Comparing methods with experiment: density

3R-NbS2 (R3m): expt.: 4.54 g/cm³ | calculated: r2SCAN+D3(BJ) 4.473 g/cm³; vdW-DF3-opt2 4.55 g/cm³; DFT-r2SCAN 4.2 g/cm³
DyFeO3 orthoferrite: expt.: 7.84 g/cm³ (orthorhombic perovskite); 7.816 g/cm³ (single crystal, X-ray density, X-ray diffraction); 7.82 g/cm³ (perovskite, from unit-cell volume) | calculated: r2SCANh 7.96 g/cm³; DFT-r2SCAN 7.92 g/cm³; r2SCAN+U 7.87 g/cm³
LiLa3SnS7 (P63): expt.: 4.631 g/cm³ (hexagonal, calculated from X-ray cell) | calculated: r2SCANh 4.53 g/cm³; DFT-r2SCAN 4.51 g/cm³
NbCl5 (C2/m): expt.: 2.75 g/cm³ (298 K) | calculated: r2SCAN+rVV10 2.88 g/cm³